Zr2GaSi in P21/m
functional: DFT-r2SCAN
Fermi-level DOS projected onto Zr 4d orbitals (per eV per Zr atom): 0.68
Fermi-level DOS projected onto Ga 4s orbitals (per eV per Ga atom): 0.005
Fermi-level DOS projected onto Ga 4p orbitals (per eV per Ga atom): 0.092
Fermi-level DOS projected onto Si 3p orbitals (per eV per Si atom): 0.060

ordered Rb₀.₅K₁.₅CrO₄ in P3̄m1
functional: DFT-r2SCAN
hole eff. mass (ab plane): 7.2 m_0
hole mass parallel to the c-axis: 26 m_0

potassium cobalt fluoride (K₂Co₂F₇) in Ama2
functional: r2SCAN+U
largest spin magnetic moment in an atom-centered sphere: 3.08 Bohr magnetons
min E(other magnetic orders) − min E(altermagnetic orders): -33 meV per magnetic atom

C14 Al₂Zr in P6₃/mmc
functional: DFT-r2SCAN
number of 4d electrons per zirconium atom in filled states: 3.2
E_F-referenced center of mass of the occupied Zr 4d partial DOS: -1.70 eV
number of 3p electrons per aluminum atom in filled states: 2.3
E_F-referenced center of mass of the occupied Al 3p partial DOS: -3.68 eV

C20H12Ag2O4 in C2/c
functional: r2SCAN+rVV10
hole DOS mass m_dh: 3.6 m_0
N_V (300 K): 1.7e+20 per cm³
VB1–VB2 splitting: 0.34 eV

strontium palladium tin arsenide (Sr₂Pd₃SnAs₄) in P4̄m2
functional: DFT-r2SCAN
optical absorption per unit volume of a small spherical particle in water between 400 and 700 nm: 19 μm²/μm³
optical absorption per unit volume of a small spherical particle in water between 700 and 1350 nm: 7.6 μm²/μm³

trigonal Cl₉Cs₃Sb₂ in P3̄m1
functional: r2SCAN+rVV10
heat of formation: -1.7 eV/atom

SSi in Cmc2₁
functional: r2SCAN+rVV10 shifted to the HSE06 gap
index of refraction for a-polarized light (589 nm): 2.68
n_b(589 nm): 2.53
c-axis refractive index at 589 nm: 2.04